Simulation summary

Formula  Space group  Theory  Result
orthorhombic SbSCl  #62  r2SCAN+rVV10  min ω_opt(Γ) 15 cm-1; maximum zone-center phonon frequency with LO-TO splitting 338 cm-1; mean infrared-active phonon frequency 21 cm-1
orthorhombic Sc2YSe3I3  #59  r2SCAN+rVV10  largest principal effective mass of holes 1.34 m_e; energy separation between the highest and second-highest valence bands at the VBM k-point 0.10 eV; minimum CB to CB+1 separation ΔE_min around the CBM 0.00 eV; minimum energy spacing between the highest and second-highest valence bands near the band edge 0.05 eV; absolute CBM offset between spin channels 0.00 eV; splitting between the spin-up and spin-down valence band maxima 0.00 eV
monoclinic SnP2S6  #5  r2SCAN+rVV10  formation energy -0.37 eV atom⁻¹
SrMg5SbAs3  P3m1  DFT-HSE06  calculated lowest direct bandgap 1.44 eV
monoclinic PdBa2H6  #12  G0W0 with spin-orbit coupling  calculated bandgap 3.53 eV
cubic pyrochlore Sc2Ge2O7  -  DD-r2SCANH with spin-orbit coupling  calculated bandgap 6.49 eV
rhombohedral PtBa2  #166  r2SCAN with the coupling to phonons  linear specific heat coefficient at the r2SCAN level 3.70 mJ/(mol K²)
tetragonal ZrOSe  #129  r2SCAN with independent particles and r2SCAN's gap  high-frequency dielectric constant ε_∞ in the independent-particle approximation 11.32; polarization-dependent absorption edge shift 0.42 eV
triclinic AuLiCs3I5  #1  DFT-HSE06  calculated lowest direct bandgap 3.24 eV; calculated fundamental gap including spin–orbit effects 3.09 eV
CdGaSbTe  R3m  r2SCAN+rVV10  volume per atom 31.3 Å^3/atom
cubic RhTlCs2F6  #225  DFT-HSE06  calculated lowest direct bandgap 4.36 eV
tetragonal Os2ScSi2  #139  linear response in PBEsol  total EPC strength 0.43